Simulation summary

monoclinic InAl₃As₃Sb (Pm, no. 6), Sn_Al (next to 4 As), site fraction 1/12; DFT (PBEsol); energy of substitution 1.42 eV
tetragonal Ta₅Nb₃C₈ (P4/mmm, no. 123), Pb_Ta (site 2 of 2), site fraction 1/10; DFT (PBEsol); energy of substitution 7.88 eV
stannite Cu₂CdSnSe₄, Hf_Sn, site fraction 1/4; PET-MAD-S 1.6 (machine-learned potential); energy of substitution -2.15 eV
Ba3Sr4O7 (Immm), P substituting for O (site 4 of 4), 1 in 14; AM05 (remark: doubtful: it includes the strain energy of another functional's geometry); energy of substitution 5.55 eV
Hf5Si3 (P-31m), Sr substituting for Hf (15-fold site), 1 in 30; MACE-MPA-0 (machine-learned potential); energy of substitution 2.58 eV
rock-salt GaN (Fm-3m), V substituting for Ga, 1 in 16; DFT (LDA) (remark: doubtful: it includes the strain energy of another functional's geometry); energy of substitution -0.59 eV
delafossite YCuO₂ (R3̄m, no. 166), Hg_Cu, site fraction 1/7; WC (remark: doubtful: it includes the strain energy of another functional's geometry); energy of substitution 1.24 eV
tetragonal TaW₂Mo₃ (P4/mmm, no. 123), Sn_Ta, site fraction 1/4; DFT (LDA) (remark: doubtful: it includes the strain energy of another functional's geometry); energy of substitution 1.24 eV